Simulation summary

With rev-vdW-DF2, we obtain for the band of the umbrella of CH3 bonded to Pt (2 modes per cell) at the reacting site after the step Pt(MeCp)Me3 → Pt(MeCp)Me2* + Me* on pristine Ir(111) slab (cell area 1.0 nm²) (remark: such values missed their lab check in r2SCAN+rVV10; other bonds also changed, which the equation doesn't show; the product may have lower forms) an intensity-weighted band centre (harmonic) of 1181 cm^-1.
Calculations on a single Ti atom adsorbed on clean WC(0001) with W as the outermost layer with RPBE (remark: the same calculation in r2SCAN+rVV10 missed its lab check on metal adatoms) yield an E<sub>ads</sub> (vs. isolated atom, negative = bound) of -4.286 eV.
Calculations on the ligand transfer F* + CH3COCl → Cl* + CH3COF, which hands Cl to a top Li atom (originally bonded to 5 F) on (100) LiF (1.18 nm² surface cell) with transition-state theory on RPBE//r2SCAN+rVV10 (remark: r2SCAN+rVV10 missed its lab check on barriers; a lower path may exist; the saddle may be that of another motion) yield a log10 r (r in s⁻¹ per free site) from the gas phase at 1 Torr, 150 °C of -15.5, a log10 r (r in s⁻¹ per free site) from the gas phase at 1 Torr, 250 °C of -12.3 and a log10 r (r in s⁻¹ per free site) from the gas phase at 1 Torr, 350 °C of -10.2.
Calculations on a shorted capacitor of wurtzite Al0.67Sc0.33N (0001) on Pt(111) and under Nb-ended NbN(111) (8 cation planes thick, ordered alloy with zigzag chains of the rarer cation, fcc Pt and rock-salt NbN strained to fit the film, abrupt single-domain model, polarized away from the top interface, at the interface that the polarization points away from) with r2SCAN+rVV10 (remark: not checked against measurements; the top electrode is strained by up to 5.0%) yield a number of contacts from film Sc to electrode Nb, normalized by interface area of 10.9 per nm², a minimum Sc(film)–Nb(electrode) interatomic distance d<sub>min</sub> of 3.17 angstrom and a mean contact distance d(Sc_film–Nb_electrode) of 3.19 angstrom.
With DD-PBE0, we obtain for oxygen interstitial (O_i) in a-In-Ga-Zn-O with In:Ga:Zn = 4:2:3 (at a site where it rests at charge 0 as a peroxide ion, with O bonded to In at 2.14 Å, In at 2.25 Å, In at 2.34 Å, and O bonded to In at 2.15 Å) (remark: a learned potential made the glass; not checked against measurements, and a related check on crystals missed; a single hole may be bound too weakly; one site in one model) a (1−/0) thermodynamic transition level below the conduction band edge of 0.61 eV and a (1−/0) thermodynamic transition level above the valence band edge of 2.45 eV.
Calculations on a Ga atom (bonded to 4 O; 3.42 Å from the defect) at interstitial H (charge -1; as H on metal; nearest metals Ga at 1.6 Å, Ga at 2.1 Å, In at 3.1 Å, Ga at 3.3 Å and Ga at 3.4 Å) in amorphous In-Ga-Zn-O (In:Ga:Zn = 1:4:1) with LAK on r2SCAN geometries (remark: such values missed their lab check; a learned potential made the glass; usually not the lowest form at this charge; includes a lasting rearrangement of the glass; the sign means little, as η is near 1) yield a ⁷¹Ga C_Q of -19.2 MHz.
With r2SCAN + transition-state theory with a kT/h prefactor, we obtain for a Si dangling bond (backed by two Si and one O) near the interface of HfO2 on Si(001) (0.4 Å into the Si from interface 1, the upper (001) face of Si against HfO2, total charge 0, reaction: Si-H + H′2 → Si-H′ + HH′) (remark: one path at one site in one model; the same calculation in HSE06 missed its lab check) an order of magnitude, log10(k/s⁻¹), of the forward rate with zero-point vibrational energy correction at 125 °C of -12.6 and an order of magnitude, log10(k/s⁻¹), of the forward rate with zero-point vibrational energy correction at 400 °C of -1.9.
With r2SCAN-D4/SMD//B3LYP-D4, we obtain for the aqueous oxidation of the Si-Ge bond of Si(OH)3-GeH3 (a cluster model of SiGe) by H2O2 with NH3 (3 further explicit waters, etchant at 1 mol/L, its parts already together, multistep oxidation) (remark: this method missed its lab check; the change with temperature is unreliable; ωB97M-V's barriers for Ge and SiGe are far above those from measured etch rates) a lg(k/s⁻¹) per bond from Eyring theory at 80 °C and c(preassociated etchant) = 1 mol/L of 4.8.
Calculations on the gas-phase dissociation SbCl3(NHMe2) → SbCl2(NHMe2) + Cl with PBE0-D3(BJ)//ωB97X-D3(BJ) (remark: not checked against measurements) yield a bond dissociation energy (BDE) at 0 K of 3.49 eV.
Calculations on a K interstitial defect in α-quartz silica (charge 0, spin 1/2, about C1 symmetry, nucleus: O with 2 Si at 1.60 to 1.61 Å, 3.59 Å from the atom with the most spin, mean of 2 alike) with HSE06 (remark: this charge is never the stable one) yield a Fermi contact hyperfine coupling a<sub>iso</sub> of ¹⁷O of -14.4 MHz, a ¹⁷O anisotropic hfi parameter (A∥ − a)/2 of -1.23 MHz, a ¹⁷O NQCC of -5.53 MHz, an EFG asymmetry (V<sub>xx</sub> − V<sub>yy</sub>)/V<sub>zz</sub> of 0.15, an integrated spin magnetization in the atom's Voronoi volume of 0.031 electrons and a local s-channel spin population (PAW-sphere projection) of 0.002 electrons.
Calculations on a pair made of substitutional Al and substitutional Al in cubic diamond (carbon) (charge 0, atom: C with 3 C at 1.51 to 1.52 Å and 1 Al at 1.84 Å, 1.8 Å from the defect) with PBEsol ΔSCF on r2SCAN geometries (remark: such values missed their lab check; one k-point can split like atoms by about 0.3 eV) yield a ΔE<sub>B</sub>(C 1s) relative to the perfect crystal of -2.36 eV.
With HSE06-D3//r2SCAN+rVV10, we obtain for hexafluorobutadiene adsorbed on Si(111), with one Cl on each top Si atom (molecular adsorption, coverage 0.87 nm⁻²) (remark: not checked against measurements) an adsorption energy, defined as E(adsorbate/surface) − E(surface) − E(free adsorbate) of -0.27 eV.
With TASK on r2SCAN geometries, we obtain for P63mc 4H-SiC with 2.78% Tl occupancy of the C sublattice (1.3×10²¹ cm⁻³) (periodically repeated neutral dopants, h site coordinated by 4 Si, r2SCAN lattice constants of the pristine host, site symmetry 3m, no SOC) (remark: not checked against measurements; another form is close in energy, and other methods may prefer it) a computed E − E<sub>VBM</sub> of the second-lowest minority-spin impurity band in the gap, band average of 1.80 eV, a computed minimum of the second-lowest minority-spin dopant-induced band in the gap relative to the valence band maximum of 1.44 eV, a computed top of the second-lowest minority-spin impurity band in the gap above the valence band edge of 2.59 eV, an occupancy of the second-lowest minority-spin band of impurity states in the forbidden gap of 81 %, a Tl site projection of the second-lowest impurity band in the minority-spin gap of 33 % and a neighbor-atom character around Tl of the second-lowest in-gap impurity band in the minority-spin channel of 26 %.
Calculations on the reaction IrF* → Ir* + F* on Si-terminated IrSi(011) (axes b < a < c) precovered with 5.1 F per nm² (surface cell area 1.57 nm²) with rev-vdW-DF2 (remark: this method missed its lab check on clean surfaces' barriers; the surface itself rearranges; the clean surface's value is doubtful) yield an E<sub>TS</sub>(covered) − E<sub>TS</sub>(clean), both relative to the gas phase of 0.33 eV.
With transition-state theory on r2SCAN+rVV10, we obtain for the reaction Si-Si + NH3 → Si-NH2 + H-Si of one molecule with one Si-Si bond in hydrogenated silicon-rich silicon nitride (SRN, a-SiN:H, H atomic fraction 13%) represented by Si<sub>52</sub>N<sub>56</sub>H<sub>16</sub> (at one representative 2.34 Å bond, attacked Si coordinated to 3 N and 1 Si, leaving Si coordinated to 2 N and 2 Si at 98°, 118° and 121° to that bond) (remark: not checked against measurements; the glass is a bond-switching model; other bonds change too; may be several orders of magnitude too high; includes the molecule's move from another atom, where it may react more easily; leaves out any barrier to the bond's final parting; no tunnelling or back reaction) a log10 rate coefficient (s⁻¹, molecule already at the bond, 25 °C) of -7.4.
With HSE06, we obtain for a pair made of a substitutional P impurity at the Si site and a substitutional F impurity at the O site in sinoite (disilicon dinitride oxide) (most stable geometry for each charge state) (remark: the supercell may bias an open shell's anisotropy; not checked against measurements) a dE_f/dε_∥ ((001) biaxial strain, tension positive, charge state +1, E<sub>F</sub> = E<sub>VBM</sub>) of -84 meV/% and a strain coefficient of the formation energy for uniaxial stress along [100], tension positive, charge state q = +1, E<sub>F</sub> = VBM of -15 meV/%.